Calculated properties

When InBiTa2O8 (I-4) (on the lattice of InBiV2O8) is calculated with M06-SX, the computed band-gap energy is 3.48 eV.

When Cr2Ba3O8 (R-3m, no. 166) (biaxial ε_∥ = +0.75%, (10-10) plane) is calculated with GGA-PBEsol, the computed band-gap energy is 0.00 eV.

When Ir2Rb3CsSb4 (Amm2, no. 38) is calculated with TASK, the computed band-gap energy is 0.30 eV.

When OsS2Cl12 (C2/m, no. 12) (cell parameters taken from OsS2Br12) is calculated with HISS, the computed band-gap energy is 1.96 eV.

We ran HSE on Ga2B2N3Sb (R3m, no. 160) and found that its computed band-gap energy is 0.00 eV.

We ran MS2 on Al3B3Sb4As2 (P3m1, no. 156) and found that its computed band-gap energy is 0.00 eV.

When Cu5AgRu2 (P3m1, no. 156) is calculated with r2SCAN+rVV10, the computed band-gap energy is 0.00 eV.

We ran MN15 on Hg5MgTe6 (P3m1, no. 156) and found that its computed band-gap energy is 0.64 eV.

When SrCa3Ag4 (P3m1) (on the lattice of SrCa3Cu4) is calculated with r2SCAN+rVV10, the computed band-gap energy is 0.00 eV.

When Mg4HgS5 (I-4, no. 82) (ε_[110] = +1.5%, uniaxial) is calculated with r²SCAN, the computed band-gap energy is 2.85 eV.

We ran r2SCAN+D4 on C3H5AuClN (P21/m, no. 11) and found that its computed band-gap energy is 4.09 eV.

When AlRe2V3 (P4/mmm, no. 123) is calculated with SOGGA, the computed band-gap energy is 0.00 eV.

In the lab, unstrained Al2U (Fd-3m) shows a band gap of 0 eV (a metal, no gap). We ran GGA-PBEsol on C15 Al2U (ε_[001] = +1%, uniaxial) and found that its computed band-gap energy is 0.00 eV.

We ran WC on HfV (Pm-3m) (spins up-up-down-down) and found that its computed band-gap energy is 0.00 eV.

We ran evGW0@r2SCAN on Zn4SiGe3O12 (Cm, no. 8) and found that its computed band-gap energy is 5.87 eV.

We ran r2SCAN+SOC on UNaO4 (R-3m, no. 166) and found that its computed band-gap energy is 0.00 eV.

When BiAuTe (C2/c, no. 15) is calculated with BEEF-vdW (remark: doubtful: the gap is so narrow that the bands may be crossed or inverted), the computed band-gap energy is 0.06 eV.

When GaAuSeTe (P-6m2, no. 187) is calculated with DFT-LDA, the computed band-gap energy is 0.00 eV.

When CCl3F3Sn (C2/m, no. 12) is calculated with B3PW91, the computed band-gap energy is 5.55 eV.

When In2AgLiSe4 (C2, no. 5) is calculated with sX-LDA, the computed band-gap energy is 1.55 eV.

We ran GGA-PBEsol on Pu2Pt2Ga (P4/mbm) (remark: not the ground state) and found that its computed band-gap energy is 0.00 eV.

We ran HSE06+D3(BJ) on C13H10P4O5 (C2, no. 5) and found that its computed band-gap energy is 3.01 eV.

We ran HISS on Ti7Ni6 (R-3m) (+1.5% biaxial strain in the (0001) plane, other dimensions held) and found that its computed band-gap energy is 0.00 eV.

When PbZn5S4Se2 (P3m1) is calculated with GGA-PBEsol, the computed band-gap energy is 0.00 eV.